Within GGA-PBE, orthorhombic nickel monogermanide (+1.5% biaxial strain in the (001) plane) is found to have a maximum first-shell bond length around germanium of 2.518 Å and a strain along the (001) plane normal of -1.512 %. tetragonal SnNbBa2O6 (P4/mmm, #123) was studied in revTPSS (remark: doubtful: it includes the strain energy of another functional's geometry), where its E_form equals -2.52 eV atom⁻¹. Within LDA+SOC, HfPtTe4 (P2/m) is found to have a computed Eg of 0.00 eV. Within GGA-PBE, rhombohedral WTa2HfC4 (R3m, #160) is found to have an average DOS within approximately ±0.2 eV of the Fermi level of 0.301 states/eV per atom. Within GGA-PBE, monoclinic Al6Cu2PtMn3 (P2/m, #10) (at 4.5 GPa) is found to have an average DOS within approximately ±0.4 eV of the Fermi level of 0.445 states/eV per atom, a spin polarization near EF of -20.93 % and a maximum spin magnetic moment on a single atom of 2.102 Bohr magnetons. orthorhombic Mn2LiInO4 (Pmm2, #25) was studied in rSCAN, where its magnetization M equals 1.25 μB per atom. orthorhombic ordered Hf0.25Ti0.75O2 (Immm, #71) was studied in GGA-PBEsol, where its computed minimum direct band gap equals 2.049 eV. Within PBE+rVV10L, α-MnTe (P63/mmc) (-2% biaxial strain in the (0001) plane) is found to have a ⟨vF⟩ of 3.225 10⁵ m/s and a maximum spin magnetic moment on a single atom of 3.895 Bohr magnetons. When unstrained MnTe (NiAs type, P63/mmc) is measured, the ordered moment is 5 μB (for Mn). tetragonal Hf4Co4Si7 (I4/mmm, #139) (+2% biaxial strain in the (001) plane) was studied in SevenNet-0 (machine-learned potential), where its total energy per atom referenced to zero strain equals 10.68 meV/atom and its avg. in-plane stress (+ = tension) equals 5.946 GPa. Y3AlN4 (Pm) was studied in GGA-PBEsol, where its K0 equals 130 GPa. Within r²SCAN, trigonal SnSi5 (P3m1, #156) (-2.4% biaxial strain in the (0001) plane) is found to have a total energy per atom referenced to zero strain of 16.57 meV/atom and an avg. in-plane stress (+ = tension) of -5.101 GPa. An atomically thin sheet of ordered Hf0.75Zr0.25S0.25Se1.75 was studied in MS2 (remark: doubtful: it includes the strain energy of another functional's geometry), where its E_form equals -1.42 eV atom⁻¹.